crystal, case, theory, remark, log10 of the rate coefficient for molecular desorption in s⁻¹ at 150 °C, log10 of the rate coefficient for molecular desorption in s⁻¹ at 250 °C
"SiOCH, modeled as methylated amorphous SiO2 with 2.8 Si-CH3 and 1.4 OH per nm²", "tricarbonyl(trimethylenemethane)ruthenium adsorbed on a full inhibitor layer of (dimethylamino)dimethyl(octyl)silane (bound by SiMe2(nOct)(NMe2) + H* → SiC10H23* + C2H7N; 0.7 per nm²), supercell area of 1.45 nm²", transition-state theory on ωB97M-V//r2SCAN+rVV10, not checked against measurements; one patch of a glass that a learned potential made; the slab may have a lower form; with estimated vibrations, 11.8, 13.0